formula, space group, case, method, remark, result
zinc-blende ZnSe, "F-43m, cubic", point defect C_Zn, DD-RSH-CAM, -, emission width at 300 K (hole capture at charge 0) 0.48 eV
α-cristobalite SiO2(101) at a coverage of 4.9 Cl nm⁻², -, "(dimethylamino)trimethylsilane adsorbed, 10 Pa gas pressure, 1.63 nm² cell", transition-state theory on rev-vdW-DF2//r2SCAN+rVV10, not checked against measurements, "log10 of the equilibrium fractional coverage by the intact molecule, ignoring reactions (250 °C) -9.5"
rutile SnO2, P42/mnm, "Ag on Sn's site, in its lowest form at each charge", DFT-HSE06, the supercell may bias an open shell's anisotropy; not checked against measurements, lowest principal value of the elastic dipole (positive if it expands the crystal) (charge 0) -4.3 eV; middle principal value of the elastic dipole (positive if it expands the crystal) (charge 0) -2.1 eV; highest principal value of the elastic dipole (positive if it expands the crystal) (charge 0) 4.0 eV
NH3* + I* → NH2* + HI* step on the (100) surface of CoSi with mixed Co/Si termination, -, -, harmonic transition-state theory on optB88-vdW//rev-vdW-DF2, the same calculation in rev-vdW-DF2 missed its lab check on barriers, "log10 of the forward rate constant in s⁻¹ (200 °C, per site at unit coverages) -0.4; log10 of the forward rate constant in s⁻¹ (300 °C, per site at unit coverages) 1.8; log10 of the forward rate constant in s⁻¹ (400 °C, per site at unit coverages) 3.4; log10 of the backward rate constant in s⁻¹ (300 °C, per site at unit coverages) 10.5"
Si–N acid hydrolysis with H3O⁺(aq) at Si(NH2)2-NH in cyclo-Si(NH2)2NH(SiH2NH) (Si3N4 cluster model), -, "3 additional explicit water molecules, 1 M etchant, associative mechanism, second alternative to the lowest pathway found", DLPNO-CCSD(T)/CBS//B3LYP-D4 plus ωB97M-V/SMD solvation, this method missed its lab check; a structure keeps a stray imaginary mode; ωB97M-V's Si-N barriers are far below those from measured etch rates, Gibbs energy barrier at 25 °C (largest rise from the reactants or any minimum reached first) 18.2 kJ/mol
wurtzite AlN, P63mc, "Na on Al's site, in its lowest form at each charge", DFT-HSE06, not checked against measurements, "relaxation volume (charge 0) 9.8 Å³; slope of the formation energy with tensile biaxial strain in the (001) plane (charge 0) -194 meV/%; slope of the formation energy with tensile strain under uniaxial stress along [100] (charge 0, minimum over orientations) -70 meV/%; slope of the formation energy with tensile strain under uniaxial stress along [100] (charge 0, maximum over orientations) -68 meV/%"
H-terminated Si(111) (one H per surface Si atom), -, "etch step (*Si)GeH2F + HF(g) + H2O(g) → *SiH + GeH2F2(g) + H2O(g) (HF breaking the last Ge-Si back bond, with H2O as the proton's relay), A_cell = 1.15 nm²", RPBE//r2SCAN+rVV10, not checked against measurements, "co-adsorption energy of both molecules before reaction (negative if bound) -0.37 eV; reaction energy (from the separated reactants to the separated products) -0.39 eV; reaction energy (from the separated reactants to the adsorbed products, before desorption) -0.31 eV; desorption energy of both gaseous products -0.08 eV"
"tetragonal (P42/nmc) HfO2 with Al on 12.5% of the cation sites, Ge on 6.25% of the cation sites and compensating vacancies on 3.12% of the O sites", -, "stress-free, one quasi-random Hf26Al4Ge2O62 cell", r2SCAN+rVV10, "this method missed its lab check; the polar phase is strongly distorted; the tetragonal cell is distorted, and is tetragonal only on average", energy relative to the polar Pca21 phase -77.3 meV per formula unit